DFT results

Within r2SCAN, an unsupported 2.93-nm-thick nanosheet with (010) faces, made of TiSi₂ in Cmcm (atomic layers: 21, termination: Si on Ti (both surfaces), as-cut outer layer spacing: 1.99 Å) is found to have a relaxed interlayer spacing d_1,2 (layers numbered from the top) of 2.105 Å, a relaxed interlayer spacing d_2,3 (layers numbered from the top) of 0.451 Å and a relaxed interlayer spacing d_3,4 (layers numbered from the top) of 1.638 Å.